Simulation summary

Compound & Symmetry & Functional & Volume [Å³/atom] \\
\hline
KLiZnTe$_{2}$ & No. 8 & DFT (PBEsol) & 28.5 \\
CsBrF2 & R-3m & PET-MAD-S 1.6 (machine-learned potential) & 23.6 \\